crystal	space group	functional	result
Sc6CuAu5	Cmmm	DFT-r2SCAN	elastic stiffness C11 175 GPa; elastic stiffness C12 76.8 GPa; elastic stiffness C13 94.9 GPa; elastic stiffness C22 154 GPa; elastic stiffness C23 86.6 GPa; elastic stiffness C33 151 GPa
cesium niobium oxide CsNbO₃	P2₁/c	DFT-r2SCAN	elastic stiffness C44 18.6 GPa; elastic stiffness C55 21.5 GPa; elastic stiffness C66 11.3 GPa; elastic stiffness C15 4.7 GPa; elastic stiffness C25 0.2 GPa; elastic stiffness C35 -1.8 GPa